Computed values

Task: estimate the vdW-DF3-opt2 result for H_i^{×} in triclinic W2Mo2STe7 [P1] (supercell size: 24 atoms).
Answer: calculated E_gap (HOMO-LUMO) 0.000 eV

Task: estimate the HSE06 hybrid DFT result for V_Sn^{×} (site 2 of 2) in orthorhombic tin dioxide [Pnma] (supercell size: 48 atoms).
Answer: calculated E_gap (HOMO-LUMO) 1.250 eV, total magnetic moment per cell 4 μ_B and maximum atom-resolved spin moment 0.758 μ_B

Q: What does HSE06 hybrid DFT give for Te_P in tetragonal tantalum phosphide [I4_1md] (1/18 substitution)?
A: The calculated E_gap (HOMO-LUMO) is 0.000 eV.

Q: What does HSE06 hybrid DFT give for V_As^{×} (next to 3 Ga and 1 In) in monoclinic In2Ga3As3Sb2 [Cm] (supercell size: 30 atoms)?
A: The calculated E_gap (HOMO-LUMO) is 0.000 eV.